Computed values

We ran r2SCAN on trigonal Ga₂ZnY₃ (P3̄m1) and found that its unscreened plasma energy of free electrons is 3.20 eV, its least unscreened plasma energy over polarisations is 3.14 eV, its lowest plasmon is 13.45 eV, its sunlight absorbed by an opaque piece is 43 %, its daylight through a 10 nm film is 17 % and its width of hyperbolic range is 0.00 eV.
When triclinic LaCaSrSbO₆ (P1̄) is calculated with r²SCAN shifted to the HSE06 gap, the refractive index at long wavelengths is 1.89, the electronic permittivity is 3.56, the refractive index at 589 nm is 1.91, the birefringence at long wavelengths is 0.026, the birefringence at 589 nm is 0.028 and the Abbe number is 45.
We ran r2SCAN on orthorhombic GaV₆Ti (Amm2) and found that its density is 6.22 g/cm³.
We ran r2SCAN on monoclinic Ga₂CoLa₂ (C2/m) and found that its volume is 23 Å³/atom.
When hexagonal In₃Ti₂Hf₃ (P6₃/mcm) is calculated with r2SCAN, the electrons per atom (filled shells, In 5p) is 2.6 and the band centre from the Fermi level (filled shells, In 5p) is -2.24 eV.
When hexagonal CuSrSi (P6̄m2) is calculated with r2SCAN, the volume is 23 Å³/atom.
When cubic PbTlCaNa (F4̄3m) is calculated with r2SCAN, the electrons per atom (filled shells, Tl 6s) is 1.8, the band centre from the Fermi level (filled shells, Tl 6s) is -6.49 eV, the electrons per atom (filled shells, Tl 6p) is 2.1, the band centre from the Fermi level (filled shells, Tl 6p) is -1.71 eV, the electrons per atom (filled shells, Pb 6s) is 1.7 and the band centre from the Fermi level (filled shells, Pb 6s) is -8.33 eV.
We ran r2SCAN on tetragonal Be₁₂Mn (I4/mmm) and found that its colour CIELAB (L*) is 74, its colour CIELAB (a*) is 1, its colour CIELAB (b*) is -2 and its colour CIELAB (C*) is 3.
When tetragonal Sn₂InSe₄ (I4̄2d) is calculated with r²SCAN+rVV10, the wavelength (dip in reflectance) is 460 nm and the reflectance (dip in reflectance) is 32 %.
We ran r2SCAN on monoclinic OsLiO₄ (P2/c) and found that its resistivity times mean free path along worst axis is 160 ×10⁻¹⁶ Ω m².
When hexagonal Sn₃RhRu₂Mg₃ (P6̄2m) is calculated with r2SCAN, the field gradient Vzz (Mg) is -1.29 ×10²¹ V/m², the field gradient's asymmetry (Mg) is 0.48, the quadrupole coupling size (Mg) is 6.22 MHz, the highest NQR line (Mg) is 1.79 MHz, the field gradient Vzz (Ru) is 5.29 ×10²¹ V/m² and the field gradient's asymmetry (Ru) is 0.00.
When hexagonal IrCo₂ (P6/mmm) is calculated with r2SCAN, the magnetisation is 1.49 T and the spin polarisation at Fermi level is -24 %.